Computed values

With r2SCAN, we obtain for an O atom (bonded to 2 In and 1 Zn; 2.52 Å from the defect) at an O vacancy holding two H (charge 0; as two H on metals; the missing O was bonded to 2 In and 1 Ga; nearest metals Ga at 1.7 Å, In at 2.0 Å, In at 2.4 Å, Ga at 3.3 Å and Zn at 3.8 Å) in a-InGaZnO4 at a low density of 4.75 g/cm³ (remark: not checked against measurements; a learned potential made the glass; with the core hole its sign may differ) an initial-state O 1s binding energy relative to the average for oxygen in the defect-free film of 0.13 eV and an initial-state O 1s core-level shift (CLS) from the same atom's binding energy in the pristine structure of -0.20 eV.